compound; space group; theory; result
PtNi6Co5; Cmmm; DFT (r2SCAN); "average QTAIM charge of Co 0.20 e; average QTAIM charge of Ni -0.04 e; average QTAIM charge of Pt -0.76 e"
ordered Hf0.5Ti0.5PdSn; Pm; DFT (r2SCAN); "average QTAIM charge of Hf 1.71 e; average QTAIM charge of Ti 1.47 e; average QTAIM charge of Pd -1.49 e; average QTAIM charge of Sn -0.10 e"
CaY4Bi5; Immm; r2SCAN+rVV10; "average QTAIM charge of Ca 1.39 e; average QTAIM charge of Y 1.70 e; average QTAIM charge of Bi -1.64 e"
Ir4CaP3; P4/mmm; DFT (r2SCAN); "average QTAIM charge of Ca 1.40 e; average QTAIM charge of Ir -0.35 e; average QTAIM charge of P 0.00 e"
In4Au5Pd2; P2/m; DFT (r2SCAN); "average QTAIM charge of Pd -0.49 e; average QTAIM charge of Au -0.43 e; average QTAIM charge of In 0.79 e"
CuBa2As3; Fmmm; r2SCAN+rVV10; "average QTAIM charge of Ba 1.32 e; average QTAIM charge of Cu -0.10 e; average QTAIM charge of As -0.85 e"
Zr2Ba2O5; P4/mmm; DFT (r2SCAN); "average QTAIM charge of Ba 1.42 e; average QTAIM charge of Zr 2.10 e; average QTAIM charge of O -1.41 e"
LaMgCu2; R-3m; DFT (r2SCAN); "average QTAIM charge of La 1.28 e; average QTAIM charge of Mg 1.40 e; average QTAIM charge of Cu -1.34 e"
Rh7Ru2Ni2; P-1; DFT (r2SCAN); "average QTAIM charge of Ni 0.16 e; average QTAIM charge of Ru 0.17 e; average QTAIM charge of Rh -0.09 e"
FrMnF4; P4/n; r2SCAN+U; "average QTAIM charge of Fr 0.95 e; average QTAIM charge of Mn 2.04 e; average QTAIM charge of F -0.75 e"
ordered Ta0.5Nb0.5C; R-3m; DFT (r2SCAN); "average QTAIM charge of Ta 2.04 e; average QTAIM charge of Nb 1.82 e; average QTAIM charge of C -1.93 e"
wurtzite GaAs; P63mc; DFT (r2SCAN); "average QTAIM charge of Ga 0.77 e; average QTAIM charge of As -0.77 e"
VGdO3; P-1; r2SCAN+U; "average QTAIM charge of Gd 2.11 e; average QTAIM charge of V 1.94 e; average QTAIM charge of O -1.35 e"
Al9Au2Y3; Immm; DFT (r2SCAN); "average QTAIM charge of Y 1.54 e; average QTAIM charge of Au -3.09 e; average QTAIM charge of Al 0.17 e"
ordered CaSn0.5Ge0.5Se2; P2/m; r2SCAN+rVV10; "average QTAIM charge of Ca 1.48 e; average QTAIM charge of Sn 0.98 e; average QTAIM charge of Ge 0.80 e; average QTAIM charge of Se -1.18 e"
luzonite-type In0.25Ga0.75N; -; DFT (r2SCAN); "average QTAIM charge of In 1.54 e; average QTAIM charge of Ga 1.63 e; average QTAIM charge of N -1.61 e"
ordered Zr0.5Ti0.5Sb0.5As0.5; P6_3mc; DFT (r2SCAN); "average QTAIM charge of Zr 1.54 e; average QTAIM charge of Ti 1.38 e; average QTAIM charge of Sb -1.22 e; average QTAIM charge of As -1.70 e"
Pd2Cu5Au5; C2/m; DFT (r2SCAN); "average QTAIM charge of Pd -0.14 e; average QTAIM charge of Cu 0.30 e; average QTAIM charge of Au -0.25 e"
In2Ni9La; P4/mbm; DFT (r2SCAN); "average QTAIM charge of La 1.47 e; average QTAIM charge of Ni -0.25 e; average QTAIM charge of In 0.40 e"
YNiAl4; Cmcm; DFT (r2SCAN); "average QTAIM charge of Y 1.51 e; average QTAIM charge of Ni -3.73 e; average QTAIM charge of Al 0.55 e"
ZrOSe; P4/nmm; DFT (r2SCAN); "average QTAIM charge of Zr 2.38 e; average QTAIM charge of O -1.34 e; average QTAIM charge of Se -1.04 e"
Ag5Pd6Te; Immm; DFT (r2SCAN); "average QTAIM charge of Pd -0.15 e; average QTAIM charge of Ag 0.10 e; average QTAIM charge of Te 0.40 e"
RbSbS6; P21/c; r2SCAN+rVV10; "average QTAIM charge of Rb 0.86 e; average QTAIM charge of Sb 1.23 e; average QTAIM charge of S -0.35 e"
scandium(III) telluride; R-3; r2SCAN+rVV10; "average QTAIM charge of Sc 1.69 e; average QTAIM charge of Te -1.12 e"
BaSr2CoO5; I4/mcm; r2SCAN+U; "average QTAIM charge of Ba 1.57 e; average QTAIM charge of Sr 1.59 e; average QTAIM charge of Co 1.64 e; average QTAIM charge of O -1.28 e"
ZnMnSiO5; P-1; r2SCAN+U; "average QTAIM charge of Zn 1.40 e; average QTAIM charge of Mn 2.09 e; average QTAIM charge of Si 3.32 e; average QTAIM charge of O -1.36 e"
SnNp3Cs3Se8; R-3m; r2SCAN+rVV10; "average QTAIM charge of Cs 0.79 e; average QTAIM charge of Np 1.84 e; average QTAIM charge of Sn 1.14 e; average QTAIM charge of Se -1.13 e"
NiTa2As; Amm2; DFT (r2SCAN); "average QTAIM charge of Ta 1.04 e; average QTAIM charge of Ni -0.84 e; average QTAIM charge of As -1.23 e"
CsCl-type ZnTb; -; DFT (r2SCAN); "average QTAIM charge of Tb 1.29 e; average QTAIM charge of Zn -1.29 e"
CaRh4B; P6/mmm; DFT (r2SCAN); "average QTAIM charge of Ca 1.42 e; average QTAIM charge of Rh -0.37 e; average QTAIM charge of B 0.07 e"
Sn3(P2O7)2; P21/c; DFT (r2SCAN); "average QTAIM charge of Sn 1.96 e; average QTAIM charge of P 3.87 e; average QTAIM charge of O -1.53 e"
ThHTeI; R3m; r2SCAN+rVV10; "average QTAIM charge of Th 2.08 e; average QTAIM charge of H -0.61 e; average QTAIM charge of Te -0.90 e; average QTAIM charge of I -0.57 e"